At the r2SCAN+rVV10 level, MoO2Cl2 adsorbed on a full inhibitor layer of butanal (bound by butanal → C4H7O* + ½ H2; 5.9 per nm²) on bare (110) face of molybdenum (1.54 nm² supercell) (remark: it binds more strongly between the inhibitors; the adsorbed precursor is ionized, so this holds only at about one per cell) shows a shortest distance from the molecule's Mo to an inhibitor's C of 3.68 Å, a height of the precursor's Mo above the undisturbed layer's top heavy atom of 1.3 Å and a net Bader charge of the adsorbed molecule of -0.43 e.

At the r2SCAN+rVV10 level, MoCl5 adsorbed on a full inhibitor layer of pyridine (bound by pyridine → C5H4N* + ½ H2; 4.5 per nm²), less one molecule per cell, on bare (100) face of TiN (1.78 nm² supercell) shows a shortest distance from the molecule's Mo to an inhibitor's C of 2.62 Å, a shortest distance from the molecule's Cl to the surface's Ti of 2.44 Å, a height of the precursor's Mo above the undisturbed layer's top heavy atom of -0.3 Å and a net Bader charge of the adsorbed molecule of -1.55 e.

At the r2SCAN+rVV10 level, MoO2Cl2 adsorbed on a full inhibitor layer of phenol (bound by phenol + OH* → C6H5O* + H2O; 3.6 per nm²) on amorphous Al2O3 with 7.2 OH/nm² (1.11 nm² supercell) (remark: one patch of a glass that a learned potential made; the slab has a lower form) shows a shortest distance from the molecule's Mo to an inhibitor's C of 3.60 Å, a height of the precursor's Mo above the undisturbed layer's top heavy atom of -0.1 Å and a net Bader charge of the adsorbed molecule of -0.03 e.